[a collision-limit estimate on PBE0-D3(BJ)] gas-phase reaction WOCl4(NH3) → WOCl4 + NH3 (remark: not checked against measurements): maximum possible log10 k∞ at 200 °C, k∞ in s⁻¹ = 7.2, maximum possible log10 k∞ at 300 °C, k∞ in s⁻¹ = 8.9, maximum possible log10 k∞ at 400 °C, k∞ in s⁻¹ = 10.1
[a collision-limit estimate on r²SCAN-D4//PBE0-D3(BJ)] gas-phase reaction Pt(CO)3(PF3) → Pt(CO)2(PF3) + CO (remark: not checked against measurements): maximum possible log10 k∞ at 200 °C, k∞ in s⁻¹ = 9.0, maximum possible log10 k∞ at 300 °C, k∞ in s⁻¹ = 10.6, maximum possible log10 k∞ at 400 °C, k∞ in s⁻¹ = 11.8
[a collision-limit estimate on PBE0-D3(BJ)] the gas-phase reaction Y(OMe)3 → Y(OMe)2 + OMe (remark: not checked against measurements): maximum possible log10 k∞ at 200 °C, k∞ in s⁻¹ = -29.6, maximum possible log10 k∞ at 300 °C, k∞ in s⁻¹ = -21.2, maximum possible log10 k∞ at 400 °C, k∞ in s⁻¹ = -15.3
[a collision-limit estimate on CCSD(T)//PBE0-D3(BJ)] gas-phase reaction LaCp2(SiH3) → LaCp2 + SiH3 (remark: not checked against measurements; a large T1 diagnostic): maximum possible log10 k∞ at 200 °C, k∞ in s⁻¹ = -10.5, maximum possible log10 k∞ at 300 °C, k∞ in s⁻¹ = -5.5, maximum possible log10 k∞ at 400 °C, k∞ in s⁻¹ = -1.9
[a collision-limit estimate on r²SCAN-D4//PBE0-D3(BJ)] gas-phase reaction LaCp3 → LaCp2 + Cp (remark: not checked against measurements): maximum possible log10 k∞ at 200 °C, k∞ in s⁻¹ = -22.2, maximum possible log10 k∞ at 300 °C, k∞ in s⁻¹ = -14.5, maximum possible log10 k∞ at 400 °C, k∞ in s⁻¹ = -9.2